| Compound | Symmetry | Case | Method | Result |
|---|---|---|---|---|
| Sn4O5 | I4/m | - | DFT (PBE) | E_form -0.97 eV atom⁻¹ |
| PtPdSi | F-43m | +3% (001) biaxial strain | r²SCAN+rVV10 | mean density of states in a window of roughly ±0.2 eV centred on EF 0.376 states/eV per atom; average Fermi velocity 8.100 10⁵ m/s |
| Ca2CdCuS4 | P4/mmm | - | DFT (PBE) | calculated bandgap energy 0.00 eV |
| LiAgSnNi3O8 | R3m | - | DFT (PBEsol) | mean atomic volume 10.7 Å³/atom |